Within r2SCAN, diffusion of the Ru self-interstitial along the Σ7 (321)[-111] symmetric tilt grain boundary in CsCl-type RuAl (remark: not checked against measurements) is found to have a migration barrier Em, [-111] direction of 0.41 eV.

Si migration by the vacancy mechanism in TaC (Fm-3m) (on C's site, paired with a vacancy of C) was studied in PBEsol on r2SCAN geometries (remark: not checked against measurements; activation energies built on it missed their lab check), where its activation energy for migration in three dimensions equals 3.20 eV and its E_saddle,max (solute hops) − E_min (solute–vacancy pair) equals 3.20 eV.